DFT (LDA) predicts that MoWS3Se (P3m1) (2 + 2 superlattice) (remark: doubtful) has an average electron effective mass of 0.55 m0.